DFT results

r2SCAN+rVV10 predicts that the (110) surface of NaOH·H2O [C2/m] (remark: perhaps lowered by a distortion) has a surface energy γ of 0.22 J m-2.
r²SCAN predicts that the (100) surface of Rb3OI [Pm-3m] has a surface energy γ of 0.20 J m-2.
r²SCAN predicts that the (111) surface of Cu4PdO5 [Cccm] (remark: may be polar) has a surface energy γ of 1.30 J m-2.
r²SCAN gives the (100) surface of MgNi3Pd4 [P4/mmm] a surface energy γ of 1.75 J m-2.
r2SCAN+rVV10 predicts that the (101) surface of InSn3Sb [Imma] has a surface energy γ of 0.59 J m-2.
r2SCAN+rVV10 gives the (110) surface of CdSnAs2 [Pna2_1] a surface energy γ of 0.62 J m-2.
r²SCAN gives the (130) surface of SrCr4N4 [I4/m] a surface energy γ of 1.37 J m-2.
r²SCAN predicts that the (100) surface of TaNbMn4Sn2 [P4/mmm] has a surface energy γ of 1.43 J m-2.
r²SCAN gives the (001) surface of NaInSnO4 [Pmc2_1] (remark: may be polar) a surface energy γ of 1.13 J m-2.
r²SCAN gives the (100) surface of Cu7MnFe10O24 [C2/m] (remark: may be polar) a surface energy γ of 1.22 J m-2.
r²SCAN predicts that the (331) surface of inverse Heusler Fe2CoGe has a surface energy γ of 1.99 J m-2.
r²SCAN gives the (10-10) surface of CaSiO3 [R-3] a surface energy γ of 0.36 J m-2.
PBEsol predicts that the (121) surface of Ta4Ir5As5 [I-4] (remark: may be polar) has a surface energy γ of 1.87 J m-2.
r2SCAN+U gives the (0001) surface of LiNiMnRuO6 [R3] a surface energy γ of 0.90 J m-2.
r²SCAN gives the (0001) surface of Li2Zr2IrPtAlSn [R3m] (remark: may be polar) a surface energy γ of 1.58 J m-2.
r2SCAN+rVV10 gives the (100) surface of As2TeSeS [P21/m] a surface energy γ of 0.20 J m-2.
r2SCAN+U predicts that the (110) surface of SrYCuFeO5 [P4mm] has a surface energy γ of 2.31 J m-2.
r²SCAN gives the (100) surface of Fr3OI [Pm-3m] a surface energy γ of 0.13 J m-2.
r²SCAN gives the (0001) surface of Li5GaS4 [P3_121] a surface energy γ of 0.28 J m-2.
r²SCAN predicts that the (21-31) surface of PaSc3Ir3PtSb3Te [R3m] has a surface energy γ of 1.30 J m-2.
r2SCAN+rVV10 gives the (105) surface of Hf9Ta10O16H13 [I-4m2] a surface energy γ of 2.12 J m-2.
r²SCAN predicts that the (010) surface of Cs4PH2I3 [Fmm2] has a surface energy γ of 0.13 J m-2.
r²SCAN predicts that the (101) surface of LuYCo2C2 [P-4m2] has a surface energy γ of 1.91 J m-2.
r²SCAN predicts that the (100) surface of Ru2O5 [C2/c] has a surface energy γ of 1.10 J m-2.
r²SCAN gives the (11-24) surface of NiAs-type CrTe a surface energy γ of 0.46 J m-2.
r²SCAN gives the (010) surface of Lu2Zr2O7 [Amm2] a surface energy γ of 1.12 J m-2.
r²SCAN predicts that the (210) surface of V6InSn [Pm-3] has a surface energy γ of 2.03 J m-2.
r²SCAN gives the (42-1) surface of Ca2Tc3O8 [C2/m] a surface energy γ of 1.24 J m-2.
r²SCAN gives the (100) surface of Cs2LaF5 [Pnma] a surface energy γ of 0.27 J m-2.
r²SCAN predicts that the (310) surface of MoMn [Pm-3m] has a surface energy γ of 2.24 J m-2.
r²SCAN predicts that the (02-21) surface of Nb3V2Mn7 [R3m] has a surface energy γ of 2.34 J m-2.
r²SCAN predicts that the (107) surface of V5Pd2Au4 [I4/mmm] has a surface energy γ of 1.63 J m-2.